We ran transition-state theory on ωB97M-V//r²SCAN+rVV10 on the reaction N-H* + HfCl4 → N-HfCl3* + HCl at a full inhibitor layer of butanethiol (bound by BuSH + NH2* → C4H9S* + NH3; 3.8 per nm²), less one molecule per cell, on aminated (001) surface of monoclinic HfO2 with bridging NH2 and OH densities of 3.8 and 3.8 nm⁻², respectively (1.06 nm² periodic slab, gas held at 10 Pa) (remark: not checked against measurements; an unconfirmed saddle; the slab has a lower form; with estimated vibrations) and found that its log10 of the net rate per site in s⁻¹, ignoring competing reactions (150 °C) is -14.4, its log10 of the net rate per site in s⁻¹, ignoring competing reactions (250 °C) is -9.1 and its log10 of the net rate per site in s⁻¹, ignoring competing reactions (350 °C) is -5.5.
We ran r²SCAN+rVV10 on the reaction O-[C5H10F3Si]* + Ru(EtCp)2 → O-Ru(EtCp)* + [C5H10F3Si]EtCp (Ru(EtCp)2 = bis(ethylcyclopentadienyl)ruthenium) at a full inhibitor layer of (dimethylamino)dimethyl(3,3,3-trifluoropropyl)silane (bound by SiMe2(C2H4CF3)(NMe2) + H* → SiC5H10F3* + C2H7N; 2.1 per nm²), less one molecule per cell, on amorphous SiO2 with 4.1 OH/nm² (cell footprint 1.45 nm²) (remark: not checked against measurements; a higher saddle may lie on the way; an unconfirmed saddle; one patch of a glass that a learned potential made; the slab has a lower form) and found that its transition-state energy (relative to the separated reactants) is 2.67 eV and its activation barrier (from the adsorbed state) is 3.83 eV.
We ran optB88-vdW//r²SCAN+rVV10 on the reaction HfCl4 → HfCl4* (between the inhibitors) at a full inhibitor layer of phenylphosphonic acid (bound by PhPO3H2 → PC6H6O3* + ½ H2; 4.7 per nm²), less one molecule per cell, on bare copper(111) (cell footprint 1.48 nm²) (remark: not checked against measurements; the inhibitors move aside, over an unknown barrier; the top may be a constrained point on the way into the layer) and found that its transition-state energy (relative to the separated reactants) is -0.34 eV and its activation barrier (from the adsorbed state) is 0.38 eV.
When the reaction [CH2O3S]H* + RuO4 → [CH2O3S]ORuO2(OH)* at a full inhibitor layer of methanesulfonic acid (bound by MeSO3H → CH3SO3* + ½ H2; 5.6 per nm²) on clean (100) surface of TiN (cell footprint 1.78 nm²) is calculated with rev-vdW-DF2//r²SCAN+rVV10 (remark: not checked against measurements; an unconfirmed saddle; its electronic state is in doubt; the adsorbed precursor is ionized, so this holds only at about one per cell), the activation barrier (from the adsorbed state) is 1.59 eV.
When the reaction [C4H9N]H* + HfCl4 → [C4H9N]HfCl3* + HCl at a full inhibitor layer of butylamine (bound by BuNH2 → C4H10N* + ½ H2; 6.1 per nm²), less one molecule per cell, on bare W(110) (1.48 nm² cell, gas at 10 Pa) is calculated with transition-state theory on optB88-vdW//r²SCAN+rVV10 (remark: not checked against measurements; from a constrained structure, not a true saddle; the top may be a constrained point on the way into the layer; with estimated vibrations), the log10 of the rate constant of the reaction from the adsorbed state in s⁻¹ (250 °C) is -11.6.
When H2O adsorbed on a full inhibitor layer of octylphosphonic acid (bound by OctPO3H2 → PC8H18O3* + ½ H2; 5.7 per nm²) on bare ruthenium(0001) (1.57 nm² periodic slab, gas held at 10 Pa) is calculated with transition-state theory on r²SCAN+rVV10 (remark: this method missed its lab check on layers' densities and losses; includes a rearrangement of the surface), the log10 of the equilibrium fractional coverage by the intact molecule, ignoring reactions (250 °C) is -4.8.